DFT results

Crystal; Space group; Case; Method; Remark; Result
hydroxylated (0001) surface of α-Al2O3 with a bridging OH density of 15.3 nm⁻²; -; "F atom (bonded to Ti; one of 2 alike) of intact adsorbed TiF4, adsorption density 0.73 nm⁻²"; PBEsol ΔSCF on r²SCAN+rVV10 geometries; not checked against measurements; core-level F 1s binding-energy shift (relative to F bonded to Ti in gaseous TiF4) -3.37 eV
SiO2(101) (α-cristobalite, single SiOH: 4.9 nm⁻²); -; F atom (bonded to Si of the surface) of reacted PF5 (split into F4HOP (with OH from the slab, with no bond to the surface) and F (on Si)), adsorption density 0.61 nm⁻²; HSE06 ΔSCF on r²SCAN+rVV10 geometries; "not checked against measurements; other products may be lower"; core-level F 1s binding-energy shift (relative to F bonded to P in gaseous PF5, the mean over its unlike such atoms) -2.41 eV
monoclinic HfO2; P21/c; F on O's site next to Sn on Hf's site, charge +1, on the O site with 3 Hf at 2.04 to 2.14 Å, atom: F with 2 Hf at 2.13 to 2.16 Å, 1 Sn at 2.35 Å and 4 O at 2.50 to 2.72 Å, part of the defect; HSE06 ΔSCF on r²SCAN geometries; such values missed their lab check, which had only other elements; core-level F 1s binding-energy shift (relative to F on O's site at charge +1) -0.23 eV